Computed values

GeIn [Pm-3m] was studied in DFT-PBE, where its volume equals 23.2 Å³ per atom. InGa3Al2Sb6 [Cm, No. 8] was studied in HSE06@PBE, where its calculated band gap equals 0.67 eV. Hf5NbCN5 [P3m1, No. 156] (at a pressure of 4 GPa) was studied in DFT-PBE, where its volume equals 11.5 Å³ per atom. ScIn2GaN4 [P3m1] (at 2.5 GPa) was studied in DFT-PBE, where its volume equals 14.4 Å³ per atom. CSiO4 [I4_1md, No. 109] was studied in DFT (LDA), where its calculated band gap equals 5.02 eV. A 2D form of In8Te2Se5S (uniaxial ΔL/L_0 = +1.5% along the in-plane direction orthogonal to a shortest lattice vector) was studied in DFT-PBEsol, where its calculated band gap equals 1.41 eV. Within PET-OMAD-S (machine-learned potential), Ta3Si3C4Ge2 [P3m1, No. 156] (at a pressure of 20 GPa) is found to have a volume of 12.9 Å³ per atom. Cu2ZnHfS4 [I-4] (+1% uniaxial strain along [110]) was studied in DFT-PBEsol, where its lattice constant c equals 10.75 Å, its density equals 5.373 g/cm³, its mean distance to the nearest neighbour equals 2.304 Å, its shortest distance from Cu to its first shell of neighbours equals 2.284 Å, its longest distance from Cu to its first shell of neighbours equals 2.286 Å and its mean transverse strain equals -0.378 %. Within MACE-MPA-0 (machine-learned potential), SrPbZrOsO6 [I-4, No. 82] (remark: without LO-TO splitting) is found to have a top optical phonon of 736 cm⁻¹. ZrSn3O8 [P2, No. 3] was studied in mBJ (remark: doubtful), where its hole mass (harmonic mean over directions) equals 3.107 m_e. PbSi9 [I-4m2, No. 119] was studied in MACE-MPA-0 (machine-learned potential), where its lowest optical phonon at the zone centre (negative if imaginary) equals 55.65 cm⁻¹. Zn2Hg2SeTe3 [Pmm2] was studied in DFT-PBE, where its energy of formation equals -0.32 eV per atom. Within GW (G₀W₀@PBE), Ba2LaTaO6 [C2/m, No. 12] is found to have a calculated band gap of 4.97 eV. Within DFT (LDA), HgCdTe2 [R3m, No. 160] is found to have a volume of 33.4 Å³ per atom. Within DFT (LDA), WMoSe4 [P-3m1, No. 164] is found to have a hole mass (harmonic mean over directions) of 1.016 m_e. Within DFT (LDA), Fe3Ag [Pm-3m, No. 221] is found to have a net moment of 1.70 μB per atom. SnCdS2 [P4/mmm, No. 123] was studied in MACE-MPA-0 (machine-learned potential), where its bulk modulus equals 56 GPa. Within PET-MAD-S 1.6 (machine-learned potential), SrZn2N2 [P2/m, No. 10] (-0.8% [100] uniaxial strain) is found to have a volume of 14.8 Å³ per atom. ScGa2AlO6 [R3] (R3 order with 23% unlike pairs) was studied in SevenNet-l3i5 (machine-learned potential), where its energy relative to the R3 order with 46% unlike pairs equals -8.793 meV/atom. LiAg6Cd [P4/mmm, No. 123] was studied in LAK, where its density of states within about 0.2 eV of the Fermi level equals 0.270 states/eV per atom. Within DFT (LDA), CdVBiO6 [P-1, No. 2] is found to have an energy of formation of -1.71 eV per atom. Cu2V4O11 [C2/m, No. 12] was studied in SevenNet-0+D3(BJ) (machine-learned potential), where its lowest optical phonon at the zone centre (negative if imaginary) equals -25.65 cm⁻¹. GaSc4InN6 [C2/m, No. 12] was studied in PET-OMAD-S (machine-learned potential) (remark: without LO-TO splitting), where its top optical phonon equals 621 cm⁻¹. rutile-type iridium oxide (at a pressure of 8 GPa) was studied in DFT-PBEsol, where its change in volume equals -2.542 %.